{"formula": "monoclinic Ba4 Er1 O12 Ru3", "sg": "Cm, monoclinic", "case": "(11-1)-oriented surface, BaO-terminated, with BaO3 beneath", "xc": "r2SCAN", "out-of-plane displacement of outer barium atoms (positive away from the slab centre) [Å]": -0.19, "out-of-plane displacement of outer oxygen atoms (positive away from the slab centre) [Å]": -0.17}